Calculations on an O atom (neighbours Zn at 1.92 Å (which has 4 O), Zn at 1.93 Å (4 O), In at 2.08 Å (6 O)) in amorphous In-Zn-O with In:Zn = 1:2 (defect-free, quenched sample 4) with HSE06 ΔSCF on r2SCAN geometries (remark: not checked against measurements; a learned potential made the glass) yield an O 1s BE shift vs. mean O BE of the defect-free film of -0.48 eV.
Calculations on an O atom (of a hydroxyl; neighbours Zn at 1.95 Å (which has 4 O), Zn at 2.02 Å (4 O), Zn at 2.30 Å (5 O); H at 0.974 Å; 0.97 Å from the defect) at interstitial H (charge -1; as a hydroxyl; nearest metals Zn at 2.6 Å, Zn at 2.6 Å, Zn at 2.6 Å, Ga at 2.7 Å and Zn at 2.7 Å) in amorphous indium gallium zinc oxide with an atomic ratio of In:Ga:Zn = 1:3:6 with r2SCAN ΔSCF (remark: a learned potential made the glass; metals trap two of the electrons, and in HSE06 such forms are almost never as stable as charge +1; includes a lasting rearrangement of the glass; without the cell's charged background, about 0.2 eV higher per unit of positive charge) yield an O 1s BE shift vs. mean O BE of the defect-free film of 0.85 eV.
Calculations on an O atom (neighbours Ga at 1.80 Å (which has 4 O), Ga at 1.89 Å (3 O), Zn at 1.94 Å (4 O); 3.0 Å from the defect) at an O vacancy (charge 0; the missing O was bonded to 1 In, 1 Ga and 1 Zn; nearest metals Zn at 1.5 Å, Ga at 1.7 Å, In at 2.5 Å, In at 3.1 Å and Ga at 3.4 Å) in amorphous In-Ga-Zn oxide (In:Ga:Zn = 3:2:1) with r2SCAN ΔSCF (remark: not checked against measurements; a learned potential made the glass) yield an O 1s BE shift vs. mean O BE of the defect-free film of 0.18 eV.
With PBEsol ΔSCF on r2SCAN+rVV10 geometries, we obtain for an O atom (in CH3O; bonded to C, and to C of the surface) of reacted MeOH (split into CH3O (on C) and H (on C)) on bare diamond(100), with symmetric dimers (2×1) (coverage 0.99 per nm²) (remark: not checked against measurements; other products may be lower) an O 1s BE shift from O bonded to H and C in methanol vapor of -0.97 eV.
Calculations on an O atom (bonded to C, and to Hf of the surface; O-C 1.17 Å, O-surface Hf 2.45 Å; one of 2 alike) of intact adsorbed dicobalt hexacarbonyl tert-butylacetylene on bare monoclinic HfO2(-111) (coverage 0.76 per nm²) with PBEsol ΔSCF on r2SCAN+rVV10 geometries (remark: not checked against measurements; at best metastable, as a reacted form is lower; less sure, as electrons probably drifted into a level that the hole pulls down) yield a core-level O 1s binding-energy shift (relative to O bonded to C in gaseous CCTBA) of -1.02 eV.
With HSE06 ΔSCF, we obtain for an O atom (bonded to 2 Si at 1.61 Å with an angle of 173°; 3.1 Å from the defect's centre; 2.5 Å into the amorphous SiO2 from the interface at the Ga face (0001) of GaN) at a Ga dangling bond (backed by three N) with added F (charge 0; at the interface at the Ga face (0001) of GaN) in a stack of SiO2 on polar GaN surfaces (remark: atoms' shifts narrowly missed their lab check; one small model of the interface) an O 1s BE shift (reference: mean peak position inside the amorphous SiO2, defect absent) of -0.67 eV.
With LAK ΔSCF on r2SCAN geometries, we obtain for an O atom (of a hydroxyl; neighbours Ga at 1.83 Å (which has 4 O), Ga at 2.03 Å (6 O); H at 0.978 Å; 0.98 Å from the defect) at interstitial H (charge -1; as a hydroxyl; nearest metals Ga at 2.3 Å, Ga at 2.5 Å, Ga at 2.7 Å, Ga at 2.8 Å and Ga at 3.0 Å) in glassy Ga2O3 (remark: a learned potential made the glass; metals trap two of the electrons; includes a lasting rearrangement of the glass; without the cell's charged background, about 0.2 eV higher per unit of positive charge) an O 1s BE shift vs. mean O BE of the defect-free film of 1.05 eV.
With PBEsol ΔSCF on r2SCAN+rVV10 geometries, we obtain for an O atom (in ClMoO2; bonded to Mo, and to 2 Co of the surface) of the adsorbed product of the step MoO2Cl2 → MoO2Cl* + Cl* on clean (0001) surface of cobalt (coverage 1.19 per nm²) (remark: not checked against measurements; the product may have lower forms) a ΔBE(O 1s) vs. O bonded to Mo in MoO2Cl2(g) (adsorbate-free surface work function Φ added) of -2.72 eV.
Calculations on an O atom (bonded to 1 H at 0.97 Å, 1 Ga at 1.89 Å and 1 In at 2.22 Å; bonded to the added H; 6.3 Å into the amorphous InGaZnO4 from the interface) at C on O's site with added H (charge +7; 4.5 Å into the amorphous InGaZnO4 from the interface) in a stack of a-SiO2-coated a-InGaZnO4 with PBEsol ΔSCF on HSE06 geometries (remark: atoms' shifts narrowly missed their lab check; one small model of the interface; includes a wider rearrangement of the stack; an unsure alignment; atoms move off their sites) yield an EB(O 1s, with defect) − EB(O 1s, same atom without defect) of 1.65 eV, an initial-state term of ΔEB(O 1s) relative to the same atom in the defect-free model of 1.16 eV and a final-state contribution to the O 1s core-level shift relative to the same atom without the defect of 0.49 eV.
Calculations on an O atom (bonded to 2 Hf at 1.85 to 2.07 Å with an angle of 126°; 4.2 Å from the defect's centre; 2.5 Å into the amorphous HfO2 from the interface) at an O vacancy (charge +2; 3.2 Å into the amorphous HfO2 from the interface) in a stack of HfO2 on Si(001) with HSE06 ΔSCF (remark: atoms' shifts narrowly missed their lab check; one small model of the interface; not converged with the cell's size) yield an EB(O 1s, with defect) − EB(O 1s, same atom without defect) of 1.14 eV.
Calculations on an O atom (neighbours Ga at 1.85 Å (which has 4 O), In at 2.08 Å (6 O), In at 2.14 Å (5 O), In at 2.59 Å (5 O)) in amorphous indium gallium zinc oxide with an atomic ratio of In:Ga:Zn = 3:1:1 (defect-free, quenched sample 8) with r2SCAN ΔSCF (remark: not checked against measurements; a learned potential made the glass) yield an O 1s BE shift vs. mean O BE of the defect-free film of 0.66 eV.
With PBEsol ΔSCF on r2SCAN+rVV10 geometries, we obtain for an O atom (bonded to C and Si of the surface) of reacted atomic O (turned into CH3O (with CH3 from the slab, on Si)) on amorphous SiO2 with 2.1 OSiMe3 and 2.1 OH per nm² (coverage 0.69 per nm²) (remark: not checked against measurements; one small patch, and a learned potential made the glass; the surface is metastable, as it has a lower form; other products may be lower) an O 1s binding energy shift relative to O bonded to 2 H in gas-phase H2O of -2.88 eV.